DFT results

RhSi [Pnma], dissolved Mn, rich limits set by the pure elements or spontaneous vacancies, ignoring other compounds by optB86b-vdW on r2SCAN geometries (remark: the same calculation in r2SCAN missed its lab check; this route is in doubt) -> equilibrium Ea for Rh-vacancy-assisted diffusion from the ground-state site, Rh-rich 5.64 eV, equilibrium activation energy for diffusion by the Rh vacancy mechanism, relative to its most stable site (Si-rich limit) 3.71 eV